Re₂AlSi [No. 4]; r2SCAN; calculated band gap E_g 0.0 eV
InSiHS [No. 31]; a fit to the RPA's screening (on r²SCAN's bands); range-separation parameter 1.17 Å⁻¹
NbO₂(ClO₂) [No. 4]; r²SCAN+rVV10; theoretical density 3.69 g cm⁻³; energy above the lowest-energy combination of other phases 217 meV per atom; cohesive energy 4.79 eV per atom
Zn₂GeSe₄ [No. 82]; r²SCAN+rVV10; cell volume per atom 23 A^3/atom